When Ba₂Ag₆In (P3̄m1, no. 164) is calculated with DFT (PBEsol), the average volume per atom is 23.8 A^3/atom.
When Ge substituting for As in AsNbO4 (P21) (1 in 4) is calculated with r2SCAN+D3(BJ)-ATM, the theoretical maximum gap around the Fermi energy is 1.443 eV and the theoretical energy gap between occupied and unoccupied states is 1.443 eV.
When the (112̄0) surface plane of FeCo₇ (P6̄m2, no. 187) (film thickness 3.7 Å) is calculated with DFT (PBEsol), the surface formation energy is 2.89 J/m^2.
We ran r2SCAN+D3(BJ) on PtTe (R3̄m, no. 166) and found that its mean density of states in a window of roughly ±0.4 eV centred on E_F is 0.431 states/eV per atom.
We ran HSE06 hybrid DFT on cobalt replacing germanium (Co_Ge) in hexagonal GST-147 (on 1 of 4 sublattice sites) (remark: doubtful: the moment doesn't fit the electron count, so bands are partly filled on this k-mesh) and found that its theoretical maximum gap around the Fermi energy is 0.468 eV, its theoretical energy gap between occupied and unoccupied states is 0.000 eV, its total spin magnetic moment of the cell is 2.5 μ_B and its maximum atom-resolved spin moment is 1.837 μ_B. Measurements on GeSb4Te7 (amorphous) find an optical gap of 0.5 eV (film, optical transmission).
We ran DFT (PBEsol) on tellurium replacing selenium (Te_Se) (next to 1 Cd and 3 Hg) in Cd₂HgSSe₂ (P3m1, no. 156) (on 1 of 8 sublattice sites) and found that its substitution energy is 0.34 eV.
We ran r2SCAN meta-GGA on Au substituting for Pd (next to 1 As) in V2Pd8As (P-1) (1 in 24) and found that its substitution energy is 0.52 eV.
We ran r2SCAN meta-GGA on cobalt replacing nickel (Co_Ni) in PtNi₃ (P6₃/mmc, no. 194) (on 1 of 18 sublattice sites) and found that its mean density of states in a window of roughly ±0.4 eV centred on E_F is 1.183 states/eV per atom, its DOS spin polarization near E_F is -73.42 %, its total spin magnetic moment of the cell is 18.05 μ_B and its maximum atom-resolved spin moment is 2.159 μ_B.
We ran DD-RSH-CAM on Cd4ZnS3Se2 (Cm) and found that its theoretical maximum gap around the Fermi energy is 2.261 eV and its theoretical energy gap between occupied and unoccupied states is 2.261 eV.
We ran r2SCAN meta-GGA on cadmium replacing silver (Cd_Ag) (site 1 of 2) in AgCrTiS₄ (P2/m, no. 10) (on 1 of 4 sublattice sites) (remark: doubtful: it includes the strain energy of another functional's geometry) and found that its substitution energy is -0.52 eV.
When manganese replacing nickel (Mn_Ni) (site 2 of 2) in TiWNi₂Si₂ (P2₁/m, no. 11) (on 1 of 8 sublattice sites) is calculated with r2SCAN meta-GGA, the mean density of states in a window of roughly ±0.4 eV centred on E_F is 0.545 states/eV per atom.
We ran HSE06+BSE on a sheet of Hf₂ZrS₃Se₃ (P31m, no. 157) (number of layers: 1) and found that its ground-state direct-exciton binding energy is 0.537 eV and its energy of the lowest optically active exciton is 1.659 eV.
When ordered Pt₂AgSe₃.₇₅S₀.₂₅ (Pm, no. 6) is calculated with revTPSS, the mean density of states in a window of roughly ±0.4 eV centred on E_F is 0.463 states/eV per atom.
When the (110) surface plane of SrLa₂ (I4/mmm, no. 139) (film thickness 7.9 Å) is calculated with HSE06 hybrid DFT (remark: doubtful: it includes the strain energy of another functional's geometry), the surface formation energy is 0.56 J/m^2.
We ran SevenNet-0 (machine-learned potential) on Y₃IrCu₂Al₃ (P6̄2m, no. 189) and found that its bulk modulus B_0 is 88 GPa.
We ran HSEsol on the (100) surface plane of Ta₃W₂Mo₃ (Immm, no. 71) (film thickness 8.0 Å) (remark: doubtful: it includes the strain energy of another functional's geometry) and found that its surface formation energy is 4.01 J/m^2.
When zinc replacing indium (Zn_In) (site 5 of 5) in ordered In₀.₆₂₅Ga₀.₃₇₅Se (P3m1, no. 156) (on 1 of 15 sublattice sites) is calculated with r2SCAN+D4 (remark: doubtful: it includes the strain energy of another functional's geometry), the substitution energy is 0.81 eV.
We ran PET-OMat-S (machine-learned potential) on the (100) surface of CeNi2Si2 (I4/mmm) (6.0 Å film) and found that its surface formation energy is 1.51 J/m^2.
We ran N12-SX on CsLaTeS (P1) and found that its theoretical E_g is 2.62 eV.
When a neutral missing iodine atom (v_I) in a sheet of CoTeI (36-atom supercell) is calculated with r2SCAN meta-GGA (remark: doubtful), the valence band maximum below the vacuum level is 4.75 eV.
We ran WC on the (110) surface plane of AuCu (Pm3̄m, no. 221) (film thickness 8.6 Å) (remark: doubtful) and found that its mean density of states in a window of roughly ±0.2 eV centred on E_F is 0.286 states/eV per atom.
When the (010) surface of KCNSe (P21/c) (3.7 Å film) is calculated with HSE06 hybrid DFT, the average nearest-neighbor distance is 1.728 Å, the film thickness (nucleus to nucleus) is 3.225 Å and the closest atom–atom distance is 1.170 Å.
We ran r2SCAN meta-GGA on a neutral Co vacancy in Rh7Co2 (P-31m) (27-atom cell) (remark: not the ground state) and found that its mean density of states in a window of roughly ±0.4 eV centred on E_F is 1.268 states/eV per atom, its DOS spin polarization near E_F is -5.52 %, its total spin magnetic moment of the cell is 21.15 μ_B and its maximum atom-resolved spin moment is 2.276 μ_B.
When the (110) surface plane of Fe₂NiGa (F4̄3m, no. 216) (film thickness 6.0 Å) is calculated with r2SCAN meta-GGA, the workfunction is 4.81 eV.